Computed values

compound & symmetry & case & theory & remark & result \\
\hline
Mo2C & Pbcn & Mg on Mo's site, rich limits set by the pure elements or spontaneous vacancies, ignoring other compounds & RPBE on r²SCAN geometries & not checked against measurements & heat of solution of bulk magnesium at the Mo-rich limit 0.75 eV; heat of solution of bulk magnesium at the C-rich limit 0.48 eV \\
monoclinic zirconium oxide & P2$_1$/c & magnesium-for-zirconium substitution adjacent to an yttrium-for-zirconium substitution (Mg$_{Zr}$–Y$_{Zr}$), charge 0, spin 1/2, about C1 symmetry, nucleus: Zr with 7 O at 2.06 to 2.32 Å, 2.32 Å from the atom with the most spin & DD-PBE0 on HSE06 geometries & the sign means little, as η is near 1 & ⁹¹Zr quadrupole coupling constant C$_Q$ -39.0 MHz \\
NbSi2 & P6222 & Sc migration by the vacancy mechanism, on Nb's site, paired with a vacancy of Nb & r²SCAN & - & Q$_B$(Sc, TS) from Bader charge analysis 1.40 e; μ(Sc) at the transition state 0 Bohr magnetons; saddle-point relaxation volume 9.0 Å^3; minimum Sc-Si distance at the transition state 2.62 Å; minimum Sc-Nb distance at the transition state 3.19 Å \\
an O vacancy near the interface of amorphous HfO2 on monolayer WS2 & - & 1.6 Å into the amorphous HfO2 from interface 2, at a site bonded to 3 Hf & r²SCAN+rVV10 & one site in one model; shallow levels aren't counted; the defect moves or rebonds away from this site; a lower structure may be missing & q (stable for all E$_F$ in the 1L-WS$_2$ gap) 2 e \\
hafnium dioxide & - & O primary knock-on atom (PKA), m-phase (baddeleyite, a < b < c, β = 99°), PKA coordinated by 4 Hf, 192 atoms, T = 0 K, recoil along [1 0.58 -0.25] at 31° to a bonded-neighbour direction, passing 1.0 Å from the O atom 2.8 Å downrange, one trajectory, E$_{PKA}$ = 35.7 eV & r²SCAN & not checked against measurements & stored energy of the relaxed damage 5.34 eV \\
the reaction Pt(CH3)2(CO)2* → Pt(CH2)(CH3)(CO)2* + H* on Pt(111) & - & - & rev-vdW-DF2 & this method puts whole depositions too far uphill; a bond is so stretched that an adsorbate may be little more than its pieces; a ligand is bound by another atom than usual & reaction energy relative to isolated adsorbed species, without coadsorbate interactions -0.31 eV \\
vacancy-compensated Zn-doped Pca2₁ ZrO$_2$, Zn on 3.12% of cation sites and vacancies on 1.56% of O sites & - & in-plane cell vectors of the polar phase's (111) plane scaled by +2% biaxial strain, own orientation of lowest energy, one special quasi-random Zr$_{31}$ZnO$_{63}$ cell & r²SCAN+rVV10 & not checked against measurements & shortest pseudocubic lattice parameter 5.100 Å; intermediate pseudocubic lattice parameter 5.122 Å; longest edge of the pseudocubic cell 5.319 Å \\
one Re atom on suspended single-layer 1T-ZrS$_2$ with a closest-spaced pair of V_S, one per face & - & - & HSE06+rVV10 on r²SCAN+rVV10 geometries & not checked against measurements; the empty opening is metastable & barrier to cross the sheet from its landing position 1.48 eV \\
unsaturated bond on a Ge atom bonded to three other Ge atoms, close to the interface of SiO$_2$ on Ge(001) & - & 1.0 Å from interface 2 into Ge, Fermi energy at the Ge VBM, chemical potential from H$_2$ molecules & HSE06 & one site in one model; not checked against measurements & formation energy relative to the H-passivated site (q = +1) 1.28 eV; formation energy relative to the H-passivated site (q = 0) 0.83 eV; formation energy relative to the H-passivated site (q = -1) 0.76 eV \\
ordered Hf$_{0.5}$Zr$_{0.5}$O$_2$ & Pc & lanthanum-for-hafnium substitution adjacent to a scandium-for-hafnium substitution (La$_{Hf}$–Sc$_{Hf}$), polar orthorhombic phase, Hf and Zr in alternate (001) planes, charge -1, spin 1/2, about C1 symmetry, nucleus: O with 1 O at 2.08 Å, 1 Zr at 2.09 Å, 1 Sc at 2.10 Å and 1 La at 2.31 Å, with the most spin & r²SCAN on HSE06 geometries & this charge is never the stable one & e²qQ/h for ¹⁷O -8.26 MHz; N↑ − N↓ in the atom's Voronoi cell 0.499 electrons \\
In$_2$O$_3$ in the amorphous state & - & reaction In-O + NH3 → In-NH2 + H-O of one molecule with one In-O bond, one typical site with d(In–O) = 2.15 Å, CN(attacked In) = 5 O, CN(leaving O) = 4 In, ∠In–O–In = 99°, 102° and 107° to this bond & r²SCAN on r²SCAN+rVV10 geometries & barely checked against measurements; a learned potential made the glass; other bonds change too; probably about 0.2 eV too low, to judge by coupled cluster on molecules; the search is unsure in glasses with a metal; includes the molecule's move from another atom, where it may react more easily; next to no barrier is left with zero-point energy; the attacked bond doesn't fully break & E$_a$ (from the molecule's lowest state next to the bond) 0.02 eV \\
gas-phase formation of SiHI$_2$NHC(CH$_3$)$_3$ and H$_2$ from SiH$_2$I$_2$ and (CH$_3$)$_3$CNH$_2$ by protonolysis & - & - & transition-state theory with Eckart tunneling on PW6B95-D3(BJ)//ωB97X-D3(BJ) & the same calculation in ωB97M-V missed its lab check on rates & common logarithm of the high-pressure limiting rate coefficient in cm³ molecule⁻¹ s⁻¹ at 100 °C -33.0; common logarithm of the high-pressure limiting rate coefficient in cm³ molecule⁻¹ s⁻¹ at 200 °C -29.6; common logarithm of the high-pressure limiting rate coefficient in cm³ molecule⁻¹ s⁻¹ at 300 °C -27.2; common logarithm of the high-pressure limiting rate coefficient in cm³ molecule⁻¹ s⁻¹ at 400 °C -25.5 \\
the reaction CH3CH2I* → C2H5* + I* on Mo(110) precovered with 2.3 (EtCp) per nm² & - & 1.75 nm² cell & rev-vdW-DF2 & not checked against measurements & reaction energy relative to isolated adsorbed species, without coadsorbate interactions -1.89 eV \\
the reaction AlH2(N(CH3)3)* → AlH2* + N(CH3)3* on Al-terminated D023-ZrAl3(110) & - & - & harmonic transition-state theory on optB88-vdW//rev-vdW-DF2 & the same calculation in rev-vdW-DF2 missed its lab check on barriers & log10(k$_f$/s⁻¹) at 200 °C 7.1; log10(k$_f$/s⁻¹) at 300 °C 8.2; log10(k$_f$/s⁻¹) at 400 °C 9.0; log10 of the reverse rate constant in s⁻¹ at 300 °C, per site at unit coverages 7.9 \\
non-crystalline In-Ga oxide of metal composition In:Ga = 1:5 & - & O atom (bonded to 3 Ga; 3.60 Å from the defect) at an O vacancy (charge +2; the missing O was bonded to 1 In and 2 Ga; nearest metals In at 2.3 Å, Ga at 2.5 Å, Ga at 2.9 Å, Ga at 3.1 Å and Ga at 3.3 Å) & HSE06 on r²SCAN geometries & such values missed their lab check; a learned potential made the glass; includes a lasting rearrangement of the glass & oxygen-17 quadrupolar coupling C_Q 6.24 MHz \\
non-crystalline Ga-Zn oxide of metal composition Ga:Zn = 1:2 & - & Ga atom (bonded to 4 O; 3.97 Å from the defect) at an O vacancy (charge 0; the missing O was bonded to 1 Ga and 2 Zn; nearest metals Zn at 1.3 Å, Ga at 1.6 Å, Zn at 2.2 Å, Zn at 3.4 Å and Ga at 3.4 Å) & LAK on r²SCAN geometries & such values missed their lab check; a learned potential made the glass & gallium-71 quadrupolar coupling C_Q 11.4 MHz \\